Compound  Space group  Case  Functional  Result  experiment
MnO2  Pbca  -  r²SCANh  computed bandgap 2.03 eV  MnO2 (β, P42/mnm): band gap 0.26 eV
HfO<sub>6</sub>PtSr<sub>2</sub>  P2<sub>1</sub>/c  no spin  r2SCAN meta-GGA  mean atomic volume 12.9 Å3/atom  -
CaO  I4/m  -  r²SCAN, without spin-orbit coupling, over all directions  average electron effective mass 1.20 m_e  CaO (phase not stated): electron mass 0.68 m_e (700 to 800 K, polaron, Hall mobility)
Be<sub>3</sub>Hf<sub>2</sub>Na  R-3m  -  r2SCAN meta-GGA  mean atomic volume 18.1 Å3/atom  -
Hf<sub>4</sub>N<sub>5</sub>Na  R-3m  -  r²SCAN+rVV10  bulk modulus 184 GPa  -
Nb<sub>7</sub>O<sub>40</sub>ReRhTa<sub>7</sub>  Cm  -  r²SCANh  formation enthalpy -2.71 eV per atom  -
(1-22) F<sub>2</sub>Mg<sub>3</sub>N<sub>2</sub>O<sub>2</sub>Se<sub>6</sub>Y<sub>6</sub> surface  P-1  -  r²SCAN+rVV10  surface energy σ 0.77 J/m^2  -
Ni5Pt3  Cmmm  -  r2SCAN meta-GGA  mean atomic volume 12.5 Å3/atom  -
(0001) CdCl<sub>2</sub>FH<sub>3</sub>O surface  P-3m1  -  HSE06, as a correction to r²SCAN+rVV10  ionization energy (HSE06) 8.85 eV; HSE06 electron affinity of the most stable surface 3.81 eV  -
(105) HfN<sub>2</sub>Ti<sub>2</sub> surface  Immm  -  r2SCAN meta-GGA  surface energy σ 2.20 J/m^2  -
Gd2Ge2O7  P41212  -  a learned potential, on slabs that it relaxed and DFT didn't  weighted surface energy ⟨γ⟩ from the Wulff construction (slabs optimised with an ML potential, not with DFT) 1.51 J/m^2; surface area share of the dominant form in the equilibrium morphology (slabs relaxed by ML potential, not DFT) 27 %; flatness of the Wulff polyhedron based on surface slabs relaxed only with a machine-learned force field 1.16; elongation of the Wulff polyhedron based on surface slabs relaxed by a machine-learned force field instead of DFT 1; ECS sphericity from MLFF-relaxed slabs without DFT relaxation 0.93  -
ordered IrGa<sub>0.5</sub>Al<sub>0.5</sub>  P4/mmm  -  r2SCAN meta-GGA  magnetic moment per atom 0.00 μB per atom  -
C8P4N12S8  P-1  -  r²SCAN+rVV10  magnetic moment per atom 0.00 μB per atom  -
(001) AuCrIr surface  P4/nmm  sites: 2  RPA, on RPBE's structures  CO adsorption energy (RPA) -0.23 eV  -
NaLaCo2O5  P21/m  no spin  r²SCAN+U  mean atomic volume 11.2 Å3/atom  -
Mg5O4Te  P-421m  (001) surface  r2SCAN meta-GGA  ionisation energy 6.52 eV  -
MnSiAs2O6  P21/c  -  r²SCAN+U  computed direct band gap 3.64 eV; computed band gap with SOC 3.55 eV  -
(001) MgMnSi surface  P4/nmm  -  r2SCAN meta-GGA  adsorption energy of intact NH<sub>3</sub> (r²SCAN) -1.01 eV  -
LuN<sub>4</sub>Pa<sub>3</sub>  P4/nmm  -  DFT (PBEsol)  bulk modulus 227 GPa  -
CsRbMn2Zn2As4  C222  -  r2SCAN meta-GGA  maximum on-site magnetic moment 3.89 μB; magnetisation μ<sub>0M</sub> 0.37 T; abs(P(E<sub>F</sub>)) 100 %; energy of the lowest non-ferromagnetic order relative to the ferromagnetic state 27.4 meV per magnetic atom  -
Ca<sub>2</sub>Na<sub>3</sub>NbO<sub>6</sub>  Fddd  neutral Nb-site vacancy (VNb), Nb-rich  DFT (PBEsol)  formation enthalpy 15.57 eV  -
HHf<sub>20</sub>KTe<sub>8</sub>  Pm  -  r2SCAN meta-GGA  formation enthalpy -0.50 eV per atom  -
TiGe2  Cmcm  -  DFT-LDA  shear modulus G 88 GPa; Young's modulus 214 GPa  -
Zr3Fe5Al  C2/m  -  r2SCAN meta-GGA  bulk modulus 125 GPa  -
FeGe16Si6O44(PO4)  P1  -  r2SCAN meta-GGA  formation enthalpy -2.08 eV per atom  -
(10-10) AlN<sub>3</sub>Ta<sub>2</sub> surface  P6<sub>3</sub>/mmc  -  r2SCAN meta-GGA  surface energy σ 2.58 J/m^2  -
InSe  Pnnm  -  r²SCAN+rVV10  mean atomic volume 26.5 Å3/atom  -
CaPd<sub>6</sub>Y  Fm-3m  -  r2SCAN meta-GGA  mean atomic volume 17.1 Å3/atom  -
As<sub>4</sub>PtTe<sub>8</sub>Zr<sub>8</sub>  R-3m  -  r2SCAN meta-GGA  bulk modulus 66 GPa  -
Mo<sub>5</sub>Pd<sub>3</sub>  C2/m  no spin  r2SCAN meta-GGA  formation enthalpy -0.01 eV per atom  -
Y3O2  P63/mmc  -  r2SCAN meta-GGA  mass density 4.51 g/cm3; cohesive energy of the solid 6.11 eV per atom; density of states at the Fermi level 0.272 per eV per atom  -
ScAl  P4mm  -  r2SCAN meta-GGA  mass density 3.09 g/cm3; energy above the convex hull of competing phases 55 meV per atom; cohesive energy of the solid 4.23 eV per atom; density of states at the Fermi level 0.52 per eV per atom  -